First-principles data

cobalt(II,III) oxide in No. 227, transition: Néel by HSE06 fit to orders -> T_N^MF (HSE06, energy mapping) 34 K, Curie-Weiss temperature from HSE06 energy mapping -43 K, width of the magnon spectrum from mapping HSE06 energies of magnetic orders onto a spin model 8 meV, magnon velocity from HSE06 energy mapping 2.3 km s⁻¹; vs measured: Curie-Weiss temperature -53 K (spinel, fit with temperature-independent susceptibility term)